Simulation summary

## gaseous TiBr4, p = 10 Pa, p(N2) = 100 Pa
ωB97M(2)//PBE0-D3(BJ) results
remark: not checked against measurements
log10 of the thermodynamic equilibrium fraction of formula units found as monomers at T = 100 °C: 0.0
log10 of the thermodynamic equilibrium fraction of formula units found as monomers at T = 200 °C: 0.0
log10 of the thermodynamic equilibrium fraction of formula units found as monomers at T = 300 °C: 0.0
log10 of the thermodynamic equilibrium fraction of formula units found as monomers at T = 400 °C: 0.0

## gaseous ZrI4, p = 10 Pa, p(N2) = 100 Pa
r²SCAN-D4//PBE0-D3(BJ) results
remark: not checked against measurements
log10 of the thermodynamic equilibrium fraction of formula units found as monomers at T = 100 °C: 0.0
log10 of the thermodynamic equilibrium fraction of formula units found as monomers at T = 200 °C: 0.0
log10 of the thermodynamic equilibrium fraction of formula units found as monomers at T = 300 °C: 0.0
log10 of the thermodynamic equilibrium fraction of formula units found as monomers at T = 400 °C: 0.0

## gaseous RhCl(CO)2, 10 Pa in 100 Pa of N2
r²SCAN-D4//PBE0-D3(BJ) results
remark: not checked against measurements
log10 of the thermodynamic equilibrium fraction of formula units found as monomers at T = 100 °C: -9.1
log10 of the thermodynamic equilibrium fraction of formula units found as monomers at T = 200 °C: -5.6
log10 of the thermodynamic equilibrium fraction of formula units found as monomers at T = 300 °C: -3.4
log10 of the thermodynamic equilibrium fraction of formula units found as monomers at T = 400 °C: -1.8

## gaseous Cu(iPr-amd), 10 Pa in 100 Pa of N2, iPr-amd: N,N'-diisopropylacetamidinate
r²SCAN-D4//PBE0-D3(BJ) results
remark: not checked against measurements
log10 of the thermodynamic equilibrium fraction of formula units found as monomers at T = 100 °C: -24.0
log10 of the thermodynamic equilibrium fraction of formula units found as monomers at T = 200 °C: -17.2
log10 of the thermodynamic equilibrium fraction of formula units found as monomers at T = 300 °C: -12.8
log10 of the thermodynamic equilibrium fraction of formula units found as monomers at T = 400 °C: -9.7

## gaseous HfBr4, p = 10 Pa, p(N2) = 100 Pa
ωB97M-V//PBE0-D3(BJ) results
remark: not checked against measurements
log10 of the thermodynamic equilibrium fraction of formula units found as monomers at T = 100 °C: 0.0
log10 of the thermodynamic equilibrium fraction of formula units found as monomers at T = 200 °C: 0.0
log10 of the thermodynamic equilibrium fraction of formula units found as monomers at T = 300 °C: 0.0
log10 of the thermodynamic equilibrium fraction of formula units found as monomers at T = 400 °C: 0.0

## gaseous AlI3, 10 Pa in 100 Pa of N2
PBE0-D3(BJ) results
remark: not checked against measurements
log10 of the thermodynamic equilibrium fraction of formula units found as monomers at T = 100 °C: -1.6
log10 of the thermodynamic equilibrium fraction of formula units found as monomers at T = 200 °C: -0.1
log10 of the thermodynamic equilibrium fraction of formula units found as monomers at T = 300 °C: 0.0
log10 of the thermodynamic equilibrium fraction of formula units found as monomers at T = 400 °C: 0.0

## gaseous Ru(CO)4, p = 10 Pa, p(N2) = 100 Pa
r²SCAN-D4//PBE0-D3(BJ) results
remark: not checked against measurements
log10 of the thermodynamic equilibrium fraction of formula units found as monomers at T = 100 °C: -8.0
log10 of the thermodynamic equilibrium fraction of formula units found as monomers at T = 200 °C: -4.3
log10 of the thermodynamic equilibrium fraction of formula units found as monomers at T = 300 °C: -1.8
log10 of the thermodynamic equilibrium fraction of formula units found as monomers at T = 400 °C: -0.1

## gaseous Co(CO)4, p = 10 Pa, p(N2) = 100 Pa
r²SCAN-D4//PBE0-D3(BJ) results
remark: not checked against measurements
log10 of the thermodynamic equilibrium fraction of formula units found as monomers at T = 100 °C: -1.1
log10 of the thermodynamic equilibrium fraction of formula units found as monomers at T = 200 °C: 0.0
log10 of the thermodynamic equilibrium fraction of formula units found as monomers at T = 300 °C: 0.0
log10 of the thermodynamic equilibrium fraction of formula units found as monomers at T = 400 °C: 0.0

## gaseous Ta(CH3O)5, p = 10 Pa, p(N2) = 100 Pa
ωB97M(2)//PBE0-D3(BJ) results
remark: not checked against measurements
log10 of the thermodynamic equilibrium fraction of formula units found as monomers at T = 100 °C: -3.9
log10 of the thermodynamic equilibrium fraction of formula units found as monomers at T = 200 °C: -1.4
log10 of the thermodynamic equilibrium fraction of formula units found as monomers at T = 300 °C: -0.1
log10 of the thermodynamic equilibrium fraction of formula units found as monomers at T = 400 °C: 0.0

## gaseous ZrF4, p = 10 Pa, p(N2) = 100 Pa
ωB97M(2)//PBE0-D3(BJ) results
remark: not checked against measurements
log10 of the thermodynamic equilibrium fraction of formula units found as monomers at T = 100 °C: -1.2
log10 of the thermodynamic equilibrium fraction of formula units found as monomers at T = 200 °C: 0.0
log10 of the thermodynamic equilibrium fraction of formula units found as monomers at T = 300 °C: 0.0
log10 of the thermodynamic equilibrium fraction of formula units found as monomers at T = 400 °C: 0.0

## gaseous MoO2F2, 10 Pa in 100 Pa of N2
ωB97M-V//PBE0-D3(BJ) results
remark: not checked against measurements
log10 of the thermodynamic equilibrium fraction of formula units found as monomers at T = 100 °C: 0.0
log10 of the thermodynamic equilibrium fraction of formula units found as monomers at T = 200 °C: 0.0
log10 of the thermodynamic equilibrium fraction of formula units found as monomers at T = 300 °C: 0.0
log10 of the thermodynamic equilibrium fraction of formula units found as monomers at T = 400 °C: 0.0

## gaseous MoCl4, p = 10 Pa, p(N2) = 100 Pa
CCSD(T)//PBE0-D3(BJ) results
remark: not checked against measurements; a ground state's spin is unsure
log10 of the thermodynamic equilibrium fraction of formula units found as monomers at T = 100 °C: 0.0
log10 of the thermodynamic equilibrium fraction of formula units found as monomers at T = 200 °C: 0.0
log10 of the thermodynamic equilibrium fraction of formula units found as monomers at T = 300 °C: 0.0
log10 of the thermodynamic equilibrium fraction of formula units found as monomers at T = 400 °C: 0.0